Simulation summary

HfZr3O8(001) slab (Immm), 6.9 Å thick film by DFT (PBE) → CBM depth below vacuum 3.61 eV
In2Ga4SeS5 (Cm), sheet, 1 layer by PBE+D3 (remark: doubtful) → CBM depth below vacuum 4.20 eV
MgGeP2(110) slab (I-42d), 6.2 Å thick film by SCAN → CBM depth below vacuum 4.77 eV
C(10-11) slab (R-3), slab thickness 13.4 Å, H-passivated by DFT (r2SCAN) → CBM depth below vacuum 0.63 eV
Sb2SeTe2 (R3m), free-standing 2D crystal, 2-layer slab by PBE0@PBE (remark: doubtful) → CBM depth below vacuum 3.70 eV
LuTaO4(001) slab (P2/c), 5.2 Å thick film by DFT (PBE) → CBM depth below vacuum 3.44 eV
K2NiF4-type Ba2PbO4(001) slab, 19.9 Å thick film by PBE+D3(BJ) → CBM depth below vacuum 2.59 eV
rutile-type SiO2(001) slab, 6.7 Å thick film by r²SCAN+D3(BJ) → CBM depth below vacuum 3.84 eV; vs experiment: SiO2 (amorphous): electron affinity 0.9 eV (298 K)